Simulation summary

1. Ba2V5O9 (P4/mmm): r2SCAN+U V–O nearest-neighbor distance 1.88 Å, Ba–O nearest-neighbor distance 2.77 Å
2. SrNi2Te3O8Cl2 (P21/c): r2SCAN+U+rVV10 Te–O nearest-neighbor distance 1.87 Å, Ni–O nearest-neighbor distance 2.03 Å, Ni–Cl nearest-neighbor distance 2.39 Å, Sr–O nearest-neighbor distance 2.46 Å